First-principles data

| Crystal | Space group | System | Theory | Remark | Result |
|---|---|---|---|---|---|
| aqueous Si(OH)3-F + NH3 reaction (Si-F cleavage) | - | 3 additional explicit water molecules, 1 M etchant, associative mechanism | r2SCAN-D4/SMD//B3LYP-D4 | this method missed its lab check | largest free energy barrier at 25 °C measured from the reactants or any preceding minimum 62.1 kJ mol⁻¹; log10 of the Eyring rate constant per bond (s⁻¹) at 25 °C and 1 M etchant 1.9 |
| the reaction Ir(EtCp)(chd)* → Ir(chd)* + (EtCp)* on Ir(211) | - | chd: 1,3-cyclohexadiene | rev-vdW-DF2 | this method puts whole depositions too far uphill | ΔE of reaction with adsorbates at infinite separation -1.40 eV |
| GaN(0001) (0.75 ML OH and 0.25 ML H2O filling the Ga top sites) + 7.6 HF adsorbed per nm² | - | 1.05 nm² surface cell | r2SCAN+rVV10 | a rebuilt layer, which a real surface needn't reach; from a provisional projection; the polar slab has an unscreened field; the starting surface has a lower form | ⟨ICOHP⟩ of intact N–Ga back bonds, before modification, surface N sites taking up 1 added H -5.69 eV; mean ICOHP of remaining nitrogen–gallium back bonds after the modification at surface N attached to 1 added H -5.56 eV |
| BPSG oxide with atomic ratios B/Si = 3/14 and P/Si = 2/14 (simulation cell Si28B6P4O75) | - | reaction B-O + H2O → B-OH + H-O of one molecule with one B-O bond, attack on B in one BO3 unit, breaking a representative 1.37 Å bond to the O that bridges 1 B and 1 Si at 138° | rev-vdW-DF2 on r2SCAN+rVV10 geometries | not checked against measurements; the glass is a bond-switching model | insertion energy of the intact molecule from the gas phase to a site beside the bond in the empty glass -0.45 eV |
| wz-Ga0.75Sc0.25N with a cation-site Al concentration of 25% | - | zero pressure, one Ga24Sc12Al12N48 SQS | r2SCAN+rVV10 | - | crystal density 4.728 g/cc; effective polar-mode frequency perpendicular to the c-axis 570 cm-1; effective polar-mode frequency along the c-axis 492 cm-1 |
| amorphous Ta2O5 surface with an OH density of 4.7 nm⁻² | - | acetylacetone (enol) adsorbed, 1.27 nm² supercell | HSE06-D3(BJ)//r2SCAN+rVV10 | not checked against measurements; one patch of a glass that a learned potential made; the slab has a lower form | adsorption energy for molecular (undissociated) adsorption, negative if favourable -1.46 eV |
| Cu | Fm-3m, No. 225 | La substituting for Cu at the unstable stacking fault for 1/6[11-2] slip on (111) | r2SCAN | not checked against measurements | E_seg at the site nearest the fault plane, negative for binding -0.305 eV; change in fault energy per 1% of sites, estimated for a dilute random solid solution -18.0 mJ/m² |
| WSi2 | I4/mmm | randomly placed interstitial N atoms, 12.2 per 100 lattice sites, atoms at rest, averaged over directions | r2SCAN + Kubo-Greenwood on PBEsol geometries | not checked against measurements; the true value may be far higher, owing to localization; the host has few or slow carriers, so it may be off severalfold; a cell changed shape, which a film might not allow | residual (zero-temperature) resistivity 551 micro-ohm cm; specific residual resistivity of the defects ρ0/c 45 μΩ cm per % of sites |
| gas-phase reaction PbH → Pb + H | - | - | ωB97M-V//PBE0-D3(BJ) | spin-orbit coupling is treated only roughly | BDE_298 181.1 kJ mol⁻¹; reaction Gibbs free energy at 298 K and 1 bar 160 kJ mol⁻¹; reaction Gibbs free energy at 500 K and 1 bar 146 kJ mol⁻¹; reaction Gibbs free energy at 700 K and 1 bar 130 kJ mol⁻¹ |
| OH-terminated amorphous SiO2 (4.1 OH nm⁻²) | - | etch step (*O)SiF3 + PF5(g) → *OPF4 + SiF4(g) (PF5 breaking the last Si-O back bond; once the site has reacted with 2 HF), initial d(Si-F) = 1.56, 1.57, 1.57 Å and d(Si-O) = 1.60 Å at the reacting Si, 1.60 Å bond broken, cell area 1.45 nm² | HSE06-D3(BJ)//r2SCAN+rVV10 | not checked against measurements; one patch of a glass that a learned potential made; one site of one small amorphous model; the surface is metastable, as it has a lower form | energy change on adsorption of the intact reactant (negative if bound) -0.35 eV; ΔE (separated reactants → separated products) 0.09 eV; ΔEr for the most favorable site identified (isolated reactants → isolated products) -0.14 eV; energy of the adsorbed products relative to the separated reactants -0.14 eV |
| gaseous Ti(SiCl3)Cl3 | - | name: trichloro(trichlorosilyl)titanium | ωB97X-D3(BJ) | - | zero-point energy EZP 0.294 eV; ω_min (harmonic) 37 cm-1; ω_max (harmonic) 608 cm-1 |
| thermal ALD of Ru on Ru(0001) from Ru(PF3)5, then O2 | - | doses: 10 Pa for 2 s then 100 Pa for 10 s, with 5 s purges | a mean-field microkinetic model on r2SCAN+rVV10//rev-vdW-DF2 (worse than guessing on published processes) | this model missed its lab check; self-limited growth, with solid RuO2 favoured | net areal density of Ru atoms added per cycle at 300 °C 0.27 atoms/nm² |
| m-HfO2 | - | Ru_i, charge 0, atom: Ru with 4 O at 2.08 to 2.11 Å and 3 Hf at 2.46 to 2.84 Å, part of the defect | r2SCAN | - | ground-state Bader charge of Ru 0.25 e |
| a-InGaZnO4 | - | O atom (of a hydroxyl; neighbours Zn at 1.93 Å (which has 4 O), In at 2.08 Å (6 O); H at 0.986 Å; 0.99 Å from the defect) at interstitial H (charge +1; as a hydroxyl; nearest metals Zn at 2.5 Å, In at 2.6 Å, Ga at 3.0 Å, In at 3.0 Å and In at 3.2 Å) | r2SCAN ΔSCF | a learned potential made the glass; includes a lasting rearrangement of the glass; without the cell's charged background, about 0.2 eV higher per unit of positive charge | O 1s binding energy relative to the average for oxygen in the defect-free film 0.97 eV |
| B4 ZnO | - | As_O, charge +1, spin 1, about C1 symmetry, nucleus: Zn with 3 O at 1.92 Å and 1 As at 2.47 Å, 2.47 Å from the atom with the most spin | HSE06 | - | quadrupole coupling constant of ⁶⁷Zn 47.6 MHz; asymmetry of the EFG tensor 0.04; spin density integrated over the atom's Voronoi cell 0.119 electrons; atomic s spin population ρs (PAW sphere) -0.001 electrons; PAW-sphere p spin population of the atom 0.031 electrons; Nd↑ − Nd↓ in the atom's PAW sphere 0.038 electrons |
| first intermediate in the aqueous cleavage of the Si-N bond of Si(NH2)3-NHBH2 (a cluster model of SiBN) by acid hydrolysis with H3O⁺ | - | 3 further explicit waters, etchant at 1 mol/L, associative path; at this point: adduct | ωB97M-V/SMD//B3LYP-D4 | - | Si-N Wiberg bond order (bond to the leaving group) 0.66; IAO atomic charge at the Si centre 1.73 e; charge of the departing N atom in the intrinsic atomic orbital basis -0.94 e; Si–O Wiberg index for the newly created bond 0.41 |
| reaction OH* → H* + O* on Si-terminated tetragonal MoSi2(112) precovered with 14.5 O per nm² | - | surface cell area 1.24 nm² | rev-vdW-DF2 | this method missed its lab check on clean surfaces' barriers; the layer has a lower arrangement that the search missed; the surface itself rearranges; counts from the reactant's rearranged layer; the top may be too high, as its layer is in a higher form than the reactant's; may include a further rebuilding of the surface | TS energy shift, covered minus clean surface, gas-referenced -0.02 eV |
| wet-etch step in which aqueous OH⁻ breaks the Si-O bond of the SiGe oxide model SiF3-OGe(OH)3 | - | 3 additional explicit water molecules, 1 M etchant, associative mechanism | PBE0-D3(BJ)/SMD//B3LYP-D4 | this method missed its lab check | largest free energy barrier at 25 °C measured from the reactants or any preceding minimum 70.2 kJ mol⁻¹; log10 of the Eyring rate constant per bond (s⁻¹) at 25 °C and 1 M etchant 0.5 |
| gaseous MgH(NH2) | - | name: amidohydridomagnesium | binary-encounter-Bethe (BEB) theory on Hartree-Fock orbitals with an ωB97M-V threshold | not checked against measurements | maximum total electron-impact ionization cross section 6.28 Å²; electron energy at the ionization cross section maximum 60 eV |
| gas-phase ion-pair formation e⁻ + GaMe2(dmp) → GaMe(dmp)⁺ + CH3⁻ + e⁻ | - | dmp: 3-dimethylaminopropyl | PBE0-D3(BJ)//ωB97X-D3(BJ) | not checked against measurements | thermochemical onset at 0 K 7.97 eV |
| the gas-phase reaction GaH2(OtBu) → GaH2(OH) + Me2C=CH2 | - | - | ωB97M(2)//PBE0-D3(BJ) | not checked against measurements | enthalpy of activation at 298 K (one step) 247.9 kJ mol⁻¹ |
| chlorine-passivated Si0.5Ge0.5(100)-(2×1) surface with a single Cl on every dimer atom | - | reaction Cl* + SiHCl3 → H* + SiCl4, 1.22 nm² supercell | r2SCAN+rVV10 | one random arrangement of the alloy | product-state length of the newly formed H–Ge bond 1.53 angstrom |
| IrAl | Pm-3m, No. 221 | F bound to the Al vacancy, F with 8 Ir and 6 Al neighbors | r2SCAN | not checked against measurements; the real crystal is probably full of vacancies, unlike this ideal one | binding energy of interstitial fluorine to the vacancy excluding ZPE (positive for attraction) 1.91 eV; vacancy trapping energy of interstitial fluorine with zero-point correction (positive when trapping is favorable) 1.94 eV |
| H_i defect in amorphous In-Zn oxide, cation ratio In:Zn = 1:1 | - | 162-atom model no. 1, EF = E_CBM, chemical potential from ½H2 | r2SCAN | a learned potential made the glass; not checked against measurements; the trap may ionise in a larger cell; includes a lasting rearrangement of the glass | formation energy at the energetically preferred site for a hydroxyl beside a pair of trapped electrons, net charge -1 -0.18 eV |